First-principles data

* Ga2 Sc2 Zr1 [P4/mbm, #127]: DFT-PBEsol density of states within about 0.4 eV of the Fermi energy 1.087 states/eV per atom
* Au1 In2 La3 Mg3(10-10) surface [P-62m, #189], 19.9 Å thick: DFT-HSE06 density of states within about 0.2 eV of the Fermi energy 0.733 states/eV per atom
* Cu5 Ni1(010) surface [Amm2, #38], 5.0 Å thick: vdW-DF2 work function Φ 4.83 eV
* Ag3 Au2 [Fdd2, #43]: HSEsol calculated band gap 0.00 eV
* Ge5 Sn1 V3 [C2, #5]: BLYP (remark: doubtful: it includes the strain energy of another functional's geometry) mixing enthalpy with respect to P6222 VGe2 and P6222 VSn2 29.29 meV per atom
* Co3 Fe1 In4 Ti8 [P1, #1]: BEEF-vdW (remark: doubtful: it includes the strain energy of another functional's geometry) mixing enthalpy with respect to C2/m Ti2CoIn and C2/m Ti2FeIn 2.390 meV per atom
* Pd3 Rh1 Te6 [R3, #146], neutral Te-site vacancy (site 1 of 2), simulation box of 30 atoms: DFT-PBEsol density of states within about 0.4 eV of the Fermi energy 0.566 states/eV per atom
* Al4 Cu4 La3 [I-42m, #121], Au substitutional on Cu, 1 out of 12: DFT-r2SCAN length of lattice vector a 7.717 angstrom, lattice constant c 7.719 angstrom, average distance from the dopant site to its 4 nearest neighbors 2.602 angstrom, volumetric strain based on volume per atom 0.857 %